{"formula": "wurtzite AlN", "sg": "P6_3mc", "case": "Y on the Al site adjacent to Be on the Al site (Y_Al–Be_Al), charge 0, spin 1/2, about C1 symmetry, nucleus: Y with 5 N at 2.13 to 2.87 Å, part of the defect, 2.19 Å from the atom with the most spin", "xc": "HSE06", "remark": "the isotropic part lacks core polarization", "A_iso(⁸⁹Y) [MHz]": -40.0, "Y-89 axial HFCC b (A∥ = a_iso + 2b) [MHz]": -12.1}
{"formula": "ordered Hf0.5Zr0.5O2", "sg": "Pc", "case": "Y on the Hf site adjacent to Sr on the Hf site (Y_Hf–Sr_Hf), polar orthorhombic phase, Hf and Zr in alternate (001) planes, charge 0, spin 1/2, about C1 symmetry, nucleus: Y with 8 O at 2.11 to 2.53 Å, part of the defect, 4.35 Å from the atom with the most spin", "xc": "r2SCAN on HSE06 geometries", "remark": "a lower, rearranged state exists; the isotropic part lacks core polarization", "A_iso(⁸⁹Y) [MHz]": -0.34, "Y-89 axial HFCC b (A∥ = a_iso + 2b) [MHz]": -0.42}
{"formula": "cubic Y2O3", "sg": "Ia-3", "case": "N on O's site next to a vacancy of Y, charge +1, spin 1/2, on the Y site with 6 O at a mean 2.28 Å, about C1 symmetry, nucleus: Y with 6 O at 2.22 to 2.44 Å and 1 N at 2.94 Å, 2.94 Å from the atom with the most spin", "xc": "DD-PBE0 on HSE06 geometries", "remark": "the isotropic part lacks core polarization", "A_iso(⁸⁹Y) [MHz]": 1.65, "Y-89 axial HFCC b (A∥ = a_iso + 2b) [MHz]": -0.33}
{"formula": "monoclinic ZrO2", "case": "Y on the Zr site adjacent to Mg on the Zr site (Y_Zr–Mg_Zr), charge 0, spin 1/2, about C1 symmetry, nucleus: Y with 7 O at 2.17 to 2.40 Å, part of the defect, 3.23 Å from the atom with the most spin", "xc": "HSE06", "remark": "the isotropic part lacks core polarization", "A_iso(⁸⁹Y) [MHz]": -1.50, "Y-89 axial HFCC b (A∥ = a_iso + 2b) [MHz]": -0.93}